DFT results

| crystal | symmetry | case | method | remark | average DOS within approximately ±0.4 eV of the Fermi level [states/eV per atom] |
|---|---|---|---|---|---|
| TaZrPt2Te8 | P2/m | - | AM05 | doubtful: it relaxed to a cell whose proportions differ from the given one's by over 8% | 0.591 |
| hexagonal AgLa5Pb3 | P6_3/mcm | +1.6% biaxial strain parallel to (10-10) | DFT-r2SCAN | doubtful | 0.855 |